First-principles data

* YOsH6 in R-3m: DFT (PBEsol) volume 8.0 Å³/atom